According to bond-order (force field), trigonal Cd₈TeSe₇ (P3m1) has a transverse elastic wave velocity in the polycrystal of 1.760 km/s and a Debye temperature from elastic constants of 193.1 K.
According to r2SCAN meta-GGA, orthorhombic AlGaAsP (I2₁2₁2₁) has a transverse elastic wave velocity in the polycrystal of 3.588 km/s and a Debye temperature from elastic constants of 425.7 K.
At the MACE-MPA-0 (machine-learned potential) level, monoclinic Mo₂Ti₂ZrHfN₆ (Pm) shows a transverse elastic wave velocity in the polycrystal of 3.456 km/s and a Debye temperature from elastic constants of 522.7 K.
According to GFN1-xTB (tight binding), orthorhombic W₁₂NbTa (Cmmm) has a transverse elastic wave velocity in the polycrystal of 2.801 km/s and a Debye temperature from elastic constants of 362.7 K.
According to SevenNet-0 (machine-learned potential), triclinic Zr₃HfO₈ (P1) has a transverse elastic wave velocity in the polycrystal of 3.480 km/s and a Debye temperature from elastic constants of 503.8 K.
At the PET-MAD-S 1.6 (machine-learned potential) level, Be4Zn6SeS3Te6 (Pm) shows a transverse elastic wave velocity in the polycrystal of 2.459 km/s and a Debye temperature from elastic constants of 287.2 K.
According to DFT (PBEsol), rhombohedral GaInY₂O₆ (R3) has a transverse elastic wave velocity in the polycrystal of 3.259 km/s and a Debye temperature from elastic constants of 465.9 K.
At the rigid-ion Morse (force field) level, Mn3NiTi2O8 (R-3m) (remark: not the ground state) shows a transverse elastic wave velocity in the polycrystal of 3.825 km/s and a Debye temperature from elastic constants of 563.8 K.
At the PET-OMat-S (machine-learned potential) level, triclinic Ir₂WMoO₈ (P1̄) shows a transverse elastic wave velocity in the polycrystal of 3.012 km/s and a Debye temperature from elastic constants of 445.4 K.
According to GFN1-xTB (tight binding), monoclinic HfGeSi₄N₈ (Pm) has a transverse elastic wave velocity in the polycrystal of 2.666 km/s and a Debye temperature from elastic constants of 389.2 K.
According to GFN1-xTB (tight binding), cubic B₄As₃N (P4̄3m) has a transverse elastic wave velocity in the polycrystal of 5.350 km/s and a Debye temperature from elastic constants of 782.9 K.
At the r2SCAN+D3(BJ) level, monoclinic Zn₄ScNaN₄ (P2/m) shows a transverse elastic wave velocity in the polycrystal of 3.921 km/s and a Debye temperature from elastic constants of 579.3 K.
According to DFT (PBEsol), monoclinic Al₂Ga₂P₃Cl₃ (C2) has a transverse elastic wave velocity in the polycrystal of 3.014 km/s and a Debye temperature from elastic constants of 369.6 K.
At the MACE-MPA-0 (machine-learned potential) level, triclinic Zn₆Se₃Te₂S (P1) shows a transverse elastic wave velocity in the polycrystal of 2.207 km/s and a Debye temperature from elastic constants of 259.4 K.
At the PET-OMAD-S (machine-learned potential) level, orthorhombic Ru₆NbTaTi₄ (Amm2) shows a transverse elastic wave velocity in the polycrystal of 2.953 km/s and a Debye temperature from elastic constants of 402.9 K.
According to SevenNet-0 (machine-learned potential), rhombohedral MgCa₃Te₈ (R3̄) has a transverse elastic wave velocity in the polycrystal of 0.879 km/s and a Debye temperature from elastic constants of 91.45 K.